DFT results

Within PBEsol, Cu24Ge7Se (Imm2) is found to have a magnetic moment per atom of 0.00 Bohr magnetons per atom.
Lu6Bi9MgTe24 (R3m) was studied in r2SCAN+rVV10, where its magnetic moment per atom equals 0.00 Bohr magnetons per atom.
Within HSE06, SrLa2Y2Al2SiO12 (I4_1/acd) is found to have a magnetic moment per atom of 0.00 Bohr magnetons per atom.
Hf3Ge2N2 (P-3m1) was studied in r2SCAN, where its magnetic moment per atom equals 0.00 Bohr magnetons per atom.
Within r2SCAN, Fe10Pt17Al3 (C2) is found to have a magnetic moment per atom of 1.20 Bohr magnetons per atom.
Within r2SCAN+rVV10, FeTa2O6 (P42/mnm) is found to have a magnetic moment per atom of 0.00 Bohr magnetons per atom.
Within r2SCAN, Mn4Fe3CuAs4 (P4/nmm) (remark: the magnetic order is undecided) is found to have a magnetic moment per atom of 0.23 Bohr magnetons per atom.
Pd3Al4Ge (R-3m) was studied in r2SCAN, where its magnetic moment per atom equals 0.00 Bohr magnetons per atom.
Within r2SCAN, Li2PdAl (F-43m) is found to have a magnetic moment per atom of 0.00 Bohr magnetons per atom.
Within vdW-DF3-opt2, B2S3 (P-6c2) is found to have a magnetic moment per atom of 0.00 Bohr magnetons per atom.
Ta3NbGa2C (Fd-3m) was studied in r2SCAN, where its magnetic moment per atom equals 0.00 Bohr magnetons per atom.
Rb3Ti8O8N4 (P2_1/m) was studied in r2SCAN, where its magnetic moment per atom equals 0.00 Bohr magnetons per atom.
Within HSE06, Si3AsP2 (C2/m) is found to have a magnetic moment per atom of 0.00 Bohr magnetons per atom.
Within r2SCAN, Zr6AlSn (P-6m2) is found to have a magnetic moment per atom of 0.00 Bohr magnetons per atom.
Within r2SCAN+U, LiNiSi2O6 (P2_1/c) is found to have a magnetic moment per atom of 0.10 Bohr magnetons per atom.
Within r2SCAN, K8Ba7Nb8TeS32 (P1) is found to have a magnetic moment per atom of 0.00 Bohr magnetons per atom.
Within r2SCAN+U, ZnV7O17 (P2) (remark: the magnetic order is undecided) is found to have a magnetic moment per atom of 0.12 Bohr magnetons per atom.
Within r2SCAN, NaGd2Os5Si5 (P4/nmm) (remark: the magnetic order is undecided) is found to have a magnetic moment per atom of 1.11 Bohr magnetons per atom.
Within r2SCAN+rVV10, CaSn2O3 (Pnma) is found to have a magnetic moment per atom of 0.00 Bohr magnetons per atom.
Within r2SCAN+rVV10, LiCuCdGeSe2S2 (Pmn2_1) is found to have a magnetic moment per atom of 0.00 Bohr magnetons per atom.
Within r2SCAN+rVV10, Li12Ag12Cu10Te3I32 (P2) (remark: the magnetic order is undecided) is found to have a magnetic moment per atom of 0.01 Bohr magnetons per atom.
Within r2SCAN, MgTaIrZn (F-43m) is found to have a magnetic moment per atom of 0.00 Bohr magnetons per atom.
Within r2SCAN, RbSc2Hf4TiN8 (R-3m) is found to have a magnetic moment per atom of 0.00 Bohr magnetons per atom.
Ba2P7Br (P21/m) was studied in r2SCAN, where its magnetic moment per atom equals 0.00 Bohr magnetons per atom.
Yb5PtSe4 (I4/m) was studied in r2SCAN+rVV10, where its magnetic moment per atom equals 0.00 Bohr magnetons per atom.
Au3GeTe4 (I-42m) was studied in r2SCAN+rVV10, where its magnetic moment per atom equals 0.00 Bohr magnetons per atom.
Within r2SCAN+rVV10, InMoAs22Te12Se24 (P1) is found to have a magnetic moment per atom of 0.00 Bohr magnetons per atom.
MgHfZr4N6 (Cmmm) was studied in r2SCAN, where its magnetic moment per atom equals 0.00 Bohr magnetons per atom.
Within r2SCAN, Tl2Zn2Mo3O12 (P2_13) is found to have a magnetic moment per atom of 0.00 Bohr magnetons per atom.
Within r2SCAN, Ba11PbBi8Te4O36 (P1) is found to have a magnetic moment per atom of 0.00 Bohr magnetons per atom.
V2Mo2O11 (P2_1/c) was studied in r2SCAN, where its magnetic moment per atom equals 0.00 Bohr magnetons per atom.
Within r2SCAN+rVV10, Ti27S52 (C2) (remark: the magnetic order is undecided) is found to have a magnetic moment per atom of 0.01 Bohr magnetons per atom.